{"formula": "(100)-oriented NiK3O2 surface", "sg": "P42/mnm, tetragonal", "case": "film thickness 12.0 Å", "xc": "PBEsol+DMFT", "long-time d-shell moment in the paramagnet (maximum over sites) [Bohr magnetons]": 1.043, "largest instantaneous d-shell magnetic moment [Bohr magnetons]": 1.200}
{"formula": "Cu2Sb-type manganese aluminum germanide", "case": "Zn replacing Ge (Zn(Ge)), substitution level 1/8", "xc": "PBEsol+DMFT", "long-time d-shell moment in the paramagnet (maximum over sites) [Bohr magnetons]": 2.153, "largest instantaneous d-shell magnetic moment [Bohr magnetons]": 2.709}
{"formula": "Rh2NiCr", "sg": "P4/mmm, tetragonal", "xc": "PBEsol+DMFT", "long-time d-shell moment in the paramagnet (maximum over sites) [Bohr magnetons]": 2.285, "largest instantaneous d-shell magnetic moment [Bohr magnetons]": 2.975}
{"formula": "CaNi3O4", "sg": "Pm-3n", "xc": "PBEsol+DMFT", "long-time d-shell moment in the paramagnet (maximum over sites) [Bohr magnetons]": 1.798, "largest instantaneous d-shell magnetic moment [Bohr magnetons]": 1.859}
{"formula": "Ti2Hf2Sr4O11", "sg": "Pm, monoclinic", "xc": "PBEsol+DMFT", "long-time d-shell moment in the paramagnet (maximum over sites) [Bohr magnetons]": 0.095, "largest instantaneous d-shell magnetic moment [Bohr magnetons]": 1.208, "effective mass enhancement": 1.033}
{"formula": "Fe4MoTa", "sg": "F-43m, cubic", "case": "Re replacing Mo (Re(Mo)), substitution level 1/4", "xc": "PBEsol+DMFT", "long-time d-shell moment in the paramagnet (maximum over sites) [Bohr magnetons]": 0.930, "largest instantaneous d-shell magnetic moment [Bohr magnetons]": 2.032}
{"formula": "CoIrMn4Si2", "sg": "P-4m2, tetragonal", "case": "Pt replacing Ir (Pt(Ir)), substitution level 1/4", "xc": "PBEsol+DMFT", "long-time d-shell moment in the paramagnet (maximum over sites) [Bohr magnetons]": 2.858, "largest instantaneous d-shell magnetic moment [Bohr magnetons]": 3.160}
{"formula": "CoScBN", "sg": "P4/nmm, tetragonal", "case": "Bi replacing Sc (Bi(Sc)), substitution level 1/8", "xc": "PBEsol+DMFT", "long-time d-shell moment in the paramagnet (maximum over sites) [Bohr magnetons]": 0.132, "largest instantaneous d-shell magnetic moment [Bohr magnetons]": 1.409}
{"formula": "(010)-oriented BiRuSb surface", "sg": "P21/c, monoclinic", "case": "film thickness 10.2 Å", "xc": "PBEsol+DMFT", "long-time d-shell moment in the paramagnet (maximum over sites) [Bohr magnetons]": 0.101, "largest instantaneous d-shell magnetic moment [Bohr magnetons]": 1.455, "effective mass enhancement": 1.101}
{"formula": "Sn7Fe5", "sg": "I4mm, tetragonal", "xc": "PBEsol+DMFT", "long-time d-shell moment in the paramagnet (maximum over sites) [Bohr magnetons]": 1.656, "largest instantaneous d-shell magnetic moment [Bohr magnetons]": 2.244}
{"formula": "half-Heusler PtTiGe", "sg": "F-43m, cubic", "case": "Zr replacing Pt (Zr(Pt)), substitution level 1/8", "xc": "PBEsol+DMFT", "long-time d-shell moment in the paramagnet (maximum over sites) [Bohr magnetons]": 0.404, "largest instantaneous d-shell magnetic moment [Bohr magnetons]": 1.600}
{"formula": "(010)-oriented AlMnB surface", "sg": "C2/m, monoclinic", "case": "film thickness 4.4 Å", "xc": "PBEsol+DMFT", "long-time d-shell moment in the paramagnet (maximum over sites) [Bohr magnetons]": 2.481, "largest instantaneous d-shell magnetic moment [Bohr magnetons]": 2.920}